cubic Sc₄C₃ [#220], Sr incorporated on the Sc sublattice (SrSc), 1 out of 16
functional: r2SCAN
calculated largest energy gap near the Fermi level: 0.708 eV
calculated E_gap (HOMO-LUMO): 0.000 eV

tetragonal GaB₄P₄Sb [#82]
functional: HSE06
calculated largest energy gap near the Fermi level: 1.688 eV
calculated E_gap (HOMO-LUMO): 1.688 eV

β-Al₂TiO₅, Sn incorporated on the Ti sublattice (SnTi), 1 out of 6
functional: HSE06
calculated largest energy gap near the Fermi level: 4.945 eV
calculated E_gap (HOMO-LUMO): 4.945 eV

rhombohedral NaLa₂FeO₆ [#148]
functional: vdW-DF-cx
calculated largest energy gap near the Fermi level: 0.798 eV
calculated E_gap (HOMO-LUMO): 0.798 eV

trigonal ScInW₂O₈ [#164], Mo incorporated on the W sublattice (MoW), dopant: Mo, 25%
functional: CAM-B3LYP+SOC
calculated largest energy gap near the Fermi level: 7.712 eV
calculated E_gap (HOMO-LUMO): 7.712 eV

KNaMg2P2 [P4mm]
functional: HSE06
calculated largest energy gap near the Fermi level: 2.194 eV
calculated E_gap (HOMO-LUMO): 2.194 eV

monoclinic Mg₃Cd₂HgTe₆ [#8], neutral vacant Te site (VTe) (site 5 of 6), periodic cell with 36 atoms
functional: HSE06
calculated largest energy gap near the Fermi level: 2.077 eV
calculated E_gap (HOMO-LUMO): 2.077 eV

monoclinic K₂YBiS₄ [#10], Pb incorporated on the Bi sublattice (PbBi), 1 out of 4
functional: HSE06
calculated largest energy gap near the Fermi level: 2.399 eV
calculated E_gap (HOMO-LUMO): 0.000 eV